Q: What does transition-state theory on ωB97M-V//r²SCAN+rVV10 give for the reaction C3H9OSi* + H* → C3H10OSi at a full inhibitor layer of hexamethyldisilazane (bound by SiMe3(NHSiMe3) + H* → SiC3H9* + SiC3H11N; 2.8 per nm²) on amorphous SiO2 with 4.1 OH/nm² (1.45 nm² of surface per supercell) (remark: r2SCAN+rVV10 missed its lab check on layers' densities and losses; one patch of a glass that a learned potential made; the slab has a lower form; with estimated vibrations)?
A: The E_A (Arrhenius) for volatile product desorption at 250 °C is 0.61 eV and the log10(k_des/s⁻¹) of the gaseous product at 250 °C is 11.5.

Q: What does r2SCAN give for a Ru atom occupying a Si lattice site in CoSi2 (No. 225)?
A: The defect relaxation volume (192-site supercell) is 3.3 Å³, the separation between the defect atom and its nearest Co neighbour is 2.30 Å and the QTAIM charge of the Ru defect atom is -0.09 e.